First-principles data

## non-crystalline In–Ga–Zn oxide with [In]:[Ga]:[Zn] = 1:3:6, Zn atom (bonded to 4 O; 2.77 Å from the defect) at interstitial H (charge +1; as a hydroxyl; nearest metals Zn at 2.3 Å, Zn at 2.4 Å, Zn at 2.8 Å, Zn at 2.9 Å and In at 2.9 Å)
DFT (r2SCAN) results
remark: such values missed their lab check; a learned potential made the glass
⁶⁷Zn quadrupole coupling constant (C_Q): 19.6 MHz
ηQ: 0.12

## hydroxylated (101) face of α-cristobalite SiO2 with 4.9 OH nm⁻² present as single silanols, band of the Si-O stretch of O bonded to Hf and Si (mixed with the O-C stretch of CH2 bonded to C and O; one mode per cell) at the reacting site after the step O-H* + Hf(OEt)4 → O-Hf(OEt)3* + EtOH, lateral cell size 1.6 nm²
rev-vdW-DF2 results
remark: not checked against measurements; the product may have lower forms
IIR per cell (E ⊥ surface): 290 km/mol

## bare θ-TaN(0001), ending in Ta, C atom (in C2H5; bonded to 3 H and C, and to Ta of the surface) of reacted EtSH (split into C2H5 (on Ta), S (on Ta) and H (on Ta)), coverage 1.12 per nm²
RPBE ΔSCF on r²SCAN+rVV10 geometries results
remark: its lab check passed, but had no case like this; the surface is metastable, as it has a lower form; other products may be lower
C 1s core-level binding energy (CLBE, Fermi-level reference, aligned to one measured peak): 284.80 eV

## TaC (No. 225), Re dissolved, chemical potentials bounded by the elemental phases or spontaneous vacancy formation, competing compounds not considered
optB86b-vdW on r²SCAN geometries results
remark: not checked against measurements
activation energy for interstitial diffusion at equilibrium under Ta-rich conditions, referenced to the most stable site: 9.40 eV
activation energy for interstitial diffusion at equilibrium under C-rich conditions, referenced to the most stable site: 9.99 eV

## AlH(CH3)2* → Al(CH3)2* + H* on Al-precovered Al/Ir-terminated IrAl(110) (3.9 Al/nm²), simulation cell of 1.02 nm² in the surface plane
harmonic transition-state theory on optB88-vdW//rev-vdW-DF2 results
remark: the same calculation in rev-vdW-DF2 missed its lab check on clean surfaces' barriers; no saddle was found on the path
log10 of the reverse rate constant in s⁻¹ at 300 °C, per site at unit coverages: 4.8
common logarithm of the reaction probability per molecule striking the surface from the gas at 300 °C: 0.0

## amorphous Ga-Zn-O with Ga:Zn = 1:2, Zn atom (with a share of the trapped electrons; neighbours O at 1.95, 1.97 and 2.07 Å; nearest metal Zn at 2.48 Å; 1.73 Å from the defect) at an O vacancy (charge 0; the missing O was bonded to 4 Zn; nearest metals Zn at 1.4 Å, Zn at 1.4 Å, Zn at 1.7 Å, Zn at 3.1 Å and Zn at 3.4 Å)
DFT (r2SCAN) results
remark: such values missed their lab check; a learned potential made the glass
⁶⁷Zn quadrupole coupling constant (C_Q): 24.3 MHz
ηQ: 0.06

## monoclinic As2Te3, Rh_As defect, 4i site, CN = 6 (Te), d_avg = 2.87 Å, optimal growth limit for incorporation, with μ_Rh − μ_Rh(elemental) = -1.93 eV and μ_As − μ_As(elemental) = -0.02 eV
r²SCAN+rVV10 with HSE06 band edges results
remark: not checked against measurements
formation energy E_f of the defect with charge 0 for a Fermi level at the top of the valence band: 0.71 eV

## amorphous InGaZnO4 with 6.9 OH per nm², band of the C-N stretch of NH bonded to C and Si (mixed with the rock of CH3 bonded to C; Si-N stretch of NH bonded to C and Si; one mode per cell) at the reacting site before the step O-H* + O-SiH2(NHtBu)* → (O)2SiH2* + tBuNH2 (earlier: SiH2(NHtBu)2 binds at O-H and loses NHtBu as tBuNH2), 1.2 nm² cell
rev-vdW-DF2 results
remark: one small patch, and a learned potential made the glass
average length of the stretching bonds: 1.488 Å

## the reaction Ir(MeCp)(chd)* + O* → Ir(MeCp)* + cyclo[CH(O)CHCH2CH2CHCH]* on Ir(111) precovered with 5.0 O per nm², 1.61 nm² cell, chd: 1,3-cyclohexadiene
harmonic transition-state theory on r²SCAN+rVV10//rev-vdW-DF2 results
remark: the same calculation in rev-vdW-DF2 missed its lab check on clean surfaces' barriers; the path may rise further; only an estimate, as no saddle converged; may be too fast, as any rise to the separated fragments isn't counted
200 °C forward rate constant per site at unit coverages, log10(k/s⁻¹): 0.8
300 °C forward rate constant per site at unit coverages, log10(k/s⁻¹): 3.0
400 °C forward rate constant per site at unit coverages, log10(k/s⁻¹): 4.5

## a single Ta adatom on bare GaN(10-10)
r²SCAN+rVV10 results
remark: this method missed its lab check on metal adatoms; one such structure, met by chance
E_ads relative to the isolated atom, incorporated or surface-restructured configuration: -7.602 eV

## In_Al in NiAl(100) (Al termination, depth 5.7 Å)
rev-vdW-DF2 results
remark: this method missed its lab check on pure metals; the clean slab may be magnetic
E_subst for In replacing Al, with μ(In) = E(InH3, gas) − (3/2)E(H2, gas) and μ(Al) = E(solid Al) per atom: -0.50 eV

## diffusion of the Ti self-interstitial along the Σ5 (210)[001] symmetric tilt grain boundary in rock-salt TiN
DFT (r2SCAN) results
remark: not checked against measurements
migration barrier along [001]: 0.40 eV
migration barrier along [1-20]: 2.92 eV
minimum migration barrier over directions, relative to the bulk value: 0.25 eV
migration barrier in the easiest direction minus the bulk's, plus the segregation energy: -8.01 eV

## otherwise clean Si(111)-2×2 with adatoms, reaction Br* + H* → HBr(g) (recombinative desorption) at an adatom and the nearest rest atom (Ge-Br and Ge-H), periodic cell with a 1.54 nm² cross section
HSE06-D3(BJ)//r²SCAN+rVV10 results
remark: its k-points omit Γ, so the gap may be too wide
calculated pre-reaction bandgap of the thin slab with surface states included: 1.03 eV
vacuum-referenced highest occupied level of the unreacted slab: -5.51 eV
slab LUMO energy relative to vacuum before the reaction step: -4.49 eV
calculated energy gap of the reacted thin slab including surface states once any gaseous product has left: 1.03 eV
energy of the slab's highest occupied state with respect to vacuum after reaction and desorption of any gaseous byproduct: -5.20 eV
lowest unoccupied energy level of the product slab with respect to vacuum, without any gaseous by-product: -4.17 eV

## cyclo[CH(SiCl3)CHCHCHCH]* on Si-terminated Mo5Si3(110)
rev-vdW-DF2 results
ΔZPE of adsorption: 0.03 eV
total net Bader charge summed over the adsorbate atoms: -1.34 e
work function shift on adsorption at 1 adsorbate per 1.01 nm²: -0.18 eV
maximum harmonic vibrational wavenumber of the adsorbate: 3088 cm⁻¹

## the aqueous cleavage of the Si-O bond of Si(CH2Cl)(CH3)2-OSiH3 (a cluster model of a silylated oxide or low-k film) by water (helped by H3PO4), 3 further explicit waters, etchant at 1 mol/L, direct path with no adduct
PBE0-D3(BJ)/SMD//B3LYP-D4 results
remark: this method missed its lab check
ΔG of the reactant complex vs. separated reactants (25 °C): 18.1 kJ/mol
free energy of activation (ΔG‡) measured from the separate reactants for replacing one Si-O bond by a new Si-O bond with 4 hydrogen transfers at 25 °C: 104.9 kJ/mol
relative free energy of the product complex (PC) at 25 °C, with the sum of the isolated reactants set to zero: 28.1 kJ/mol

## HfC (Fm-3m), Mn migration by the interstitial mechanism
DFT (r2SCAN) results
remark: not checked against measurements
migration energy for three-dimensional diffusion: 1.45 eV
highest saddle-point energy along the Mn diffusion path relative to bulk Mn: 7.92 eV

## NbP (No. 109), self-supporting film (orientation (112), thickness 0.66 nm), asymmetric slab of 6 atomic layers, ordered F adlayer (3.4 atoms/nm²) on the Nb-terminated top surface
RPBE on rescaled r²SCAN geometries results
remark: functionals differ widely on its moments
Fermi-level DOS normalized per conductor atom: 0.759 states/(eV atom)

## aqueous [Bi(SO4)2(H2O)6]⁻, distorted dodecahedral, singlet, ligand bound by 2 sulfuryl O; ligand, in any protonation state: sulfate
ωB97M-V/SMD//B3LYP-D4 with no outer waters results
lowest Wiberg bond order from Bi to the ligand's sulfuryl O: 0.27
highest Wiberg bond order from Bi to the ligand's sulfuryl O: 0.28
smallest Bi–O(water) Wiberg bond index (WBI): 0.17
largest Bi–O(water) Wiberg bond index: 0.33

## vacant N site near the boundary between Al2SiO5 and GaN(0001), d = 0.8 Å from interface 2 into GaN, (000-1) N-face of GaN abutting Al2SiO5, NN: 3 Ga + 1 Si
hybrid DFT (HSE06) results
remark: one site in one model; not converged with the cell's size; this method missed its lab check
defect effective U parameter centered on charge state -2: 0.24 eV

## La-doped monoclinic HfO2 (P21/c) with La on 6.25% of cation sites and charge-compensating vacancies on 1.56% of O sites, polar-phase (111) in-plane lattice, ε∥ = +2%, this phase in its lowest-energy epitaxial orientation, single quasirandom Hf30La2O63 supercell
HSE06 on r²SCAN+rVV10 geometries results
remark: not checked against measurements
calculated bandgap (counting any defect levels): 5.17 eV

## slab model of the orthorhombic Pca21 HfO2 (001) surface (free-standing, 6 cation layers), cerium substituted for hafnium in the surface cation layer on the positive polar side, 1 per 52 Å² (1×2) cell, each cell with 2 OH⁻ added on the positive side and 2 H⁺ on the negative, polar axis along c
r²SCAN+rVV10 results
remark: not checked against measurements
layer-resolved mean bond-vector change on doping, cation layer 1 from the positive polar surface: 0.17 Å
layer-resolved mean bond-vector change on doping, cation layer 2 from the positive polar surface: 0.09 Å
layer-resolved mean bond-vector change on doping, cation layer 3 from the positive polar surface: 0.03 Å
layer-resolved mean bond-vector change on doping, cation layer 4 from the positive polar surface: 0.01 Å
layer-resolved mean bond-vector change on doping, cation layer 5 from the positive polar surface: 0.00 Å
layer-resolved mean bond-vector change on doping, cation layer 6 from the positive polar surface: 0.00 Å

## β-Ga2O3, F_O–Fe_Ga pair, lowest-energy configuration for each charge state
DD-r²SCAN results
remark: the supercell may bias an open shell's anisotropy; not checked against measurements
lowest eigenvalue of the elastic dipole tensor in charge state +1, with the Fermi level at the VBM (positive for lattice expansion): 2.5 eV
median eigenvalue of Pij for q = +1 and EF = Ev (positive = lattice expansion): 4.2 eV
maximum eigenvalue of the elastic dipole tensor Pij for q = +1 and EF = E_VBM (positive = expansive): 5.5 eV

## amorphous In-Zn-O with In:Zn = 1:5, O atom (bonded to 4 Zn; 3.47 Å from the defect) at an O vacancy (charge +2; the missing O was bonded to 1 In and 3 Zn; nearest metals Zn at 1.7 Å, Zn at 1.9 Å, Zn at 2.5 Å, In at 2.7 Å and Zn at 3.3 Å)
DFT (r2SCAN) results
remark: such values missed their lab check; a learned potential made the glass; includes a lasting rearrangement of the glass
¹⁷O quadrupole coupling constant (C_Q): 2.83 MHz
ηQ: 0.66

## SiHCl2 adsorbate on the Si termination of NbSi2(10-12) with an existing CH3 adlayer (7.8 CH3 nm⁻²), simulation cell of 1.53 nm² in the surface plane
rev-vdW-DF2 results
remark: the surface itself rearranges; may include a further rebuilding of the surface
total net Bader charge summed over the adsorbate atoms: -0.58 e
adsorption-induced work function change: 0.73 eV
maximum harmonic vibrational wavenumber of the adsorbate: 2017 cm⁻¹

## aqueous reaction H2O + [SiF3(OAl(OH)3)]⁻ → SiF3(OH) + [Al(OH)4]⁻, un-ionized molecules at 1 M in pure water, without explicit solvation
ωB97M-V/SMD//B3LYP-D4 results
remark: checked against only a few measurements
reaction free energy at 25 °C: 41.5 kJ/mol
electronic energy of reaction: 60.5 kJ/mol

## the reaction SiHCl3* → SiCl3* + H* on Si-terminated NiSi2(111) precovered with 15.6 Ni per nm², 1.15 nm² cell
harmonic transition-state theory on optB88-vdW//rev-vdW-DF2 results
remark: the same calculation in rev-vdW-DF2 missed its lab check on clean surfaces' barriers; only an estimate, as no saddle converged; may be too fast, as any rise to the separated fragments isn't counted; a reactant or product has no intact minimum
log10 of the reverse rate constant in s⁻¹ at 300 °C, per site at unit coverages: 11.8

## 4H-SiC (No. 186), Mg_Si–F_i pair, 4H polytype, charge +1, C1 but nearly Cs symmetry, local vibrational mode: the 2nd highest of 5, mostly of atoms other than the defect's F and Mg, in a phonon gap
HSE06 at r²SCAN's lattice results
remark: its lab check passed, but had no case like this; the ground state's spin is unsure
mode frequency (harmonic): 700 cm⁻¹

## amorphous Ga-Zn-O with Ga:Zn = 1:5, O atom (neighbours Zn at 1.95 Å (which has 4 O), Zn at 1.97 Å (4 O), Zn at 1.97 Å (4 O), Zn at 2.00 Å (4 O)), quenched, defect-free, sample ID 2, 1 eV broadening applied, energy calibrant: measured ZnO peak
LAK with a full core hole on r²SCAN geometries results
remark: not checked against measurements; a learned potential made the glass
X-ray absorption cross section at the single peak of the oxygen K edge: 1.30 Mb

## non-crystalline In–Ga–Zn oxide with [In]:[Ga]:[Zn] = 1:3:2, Ga atom (bonded to 5 O; 2.34 Å from the defect) at interstitial H (charge +1; as a hydroxyl; nearest metals Ga at 2.3 Å, Ga at 2.4 Å, Zn at 2.5 Å, Zn at 2.9 Å and Ga at 3.1 Å)
DFT (r2SCAN) results
remark: such values missed their lab check; a learned potential made the glass; includes a lasting rearrangement of the glass
nuclear quadrupole coupling constant C_Q of ⁷¹Ga: 12.0 MHz
ηQ: 0.28

## Si-C bond oxidation of Si(OH)2F-CH2SiH3 (cluster model for SiC or SiCO) by aqueous HO2⁻, extra explicit H2O: 3, etchant: 1 mol/L, reaction type: multistep oxidation
r²SCAN-D4/SMD//B3LYP-D4 results
remark: this method missed its lab check
ΔG of the reactant complex vs. separated reactants (25 °C): -22.7 kJ/mol
Gibbs free energy of the first transition state (Si-O bond formation) relative to the separated reactants at 25 °C: 9.5 kJ/mol
relative Gibbs energy of the intermediate adduct (25 °C, separated reactants taken as zero): -10.2 kJ/mol
ΔG of TS2 relative to the separated reactants (C–O formation, Si–C and O–O cleavage, H transfer, 25 °C): 46.6 kJ/mol
relative free energy of the product complex (PC) at 25 °C, with the sum of the isolated reactants set to zero: -323.4 kJ/mol

## amorphous Ga-Zn-O with Ga:Zn = 1:1, Zn atom (neighbours O at 1.83 and 2.01 Å; H at 1.54 Å; nearest metal Ga at 3.03 Å; 1.54 Å from the defect) at an O vacancy holding one H (charge +1; as H on metal; the missing O was bonded to 1 Ga and 3 Zn; nearest metals Zn at 2.0 Å, Zn at 2.0 Å, Ga at 2.1 Å, Zn at 2.1 Å and Ga at 3.2 Å)
LAK ΔSCF on r²SCAN geometries results
remark: not checked against measurements; a learned potential made the glass; without the cell's charged background, about 0.2 eV higher per unit of positive charge
Zn 2p binding energy relative to the average for zinc in the defect-free film: 0.64 eV

## non-crystalline In–Ga–Zn oxide with [In]:[Ga]:[Zn] = 5:1:6, O atom (bonded to 2 In and 1 Zn; to 3 In and 1 Zn without the defect; 2.69 Å from the defect) at an O vacancy holding one H (charge +1; as H on metal; the missing O was bonded to 2 In and 1 Ga; nearest metals Ga at 1.8 Å, In at 2.5 Å, In at 2.5 Å, Zn at 3.2 Å and In at 3.6 Å)
DFT (r2SCAN) results
remark: not checked against measurements; a learned potential made the glass; without the cell's charged background, about 0.2 eV higher per unit of positive charge; with the core hole its sign may differ
initial-state ΔBE(O 1s) vs. the O mean in the defect-free film: -0.01 eV
initial-state ΔBE(O 1s) vs. the same atom without the defect: 0.01 eV